Calculated properties

compound	space group	system	method	result
Ag3CoF6	P21/c, no. 14	-	r2SCAN+U	volume 13.7 Å³/atom
double perovskite Ca2FeOsO6	-	temperature: 600 K	r2SCAN+U	frequency below which heat is carried (50%) 76 cm-1; frequency below which heat is carried (90%) 203 cm-1
TbSF	P4/nmm, no. 129	temperature: 300 K	r²SCAN	cubic forces at classical thermal displacements percent of harmonic 14; four phonon percent of heat carrying phonons scattering 5; tunnelling percent of conductivity 4
ZrSn2F8	C2/m, no. 12	-	r2SCAN and r2SCAN+rVV10	highest polar longitudinal frequency 591 cm-1